r2SCAN with HSE06 band edges gives O vacancy in Y2Mo4O15 (space group P21/c) (site 4e at 0.28 0.65 0.08) (remark: further charges may be stable) an emission FWHM at 300 K for hole capture in charge state +1 of 0.72 eV.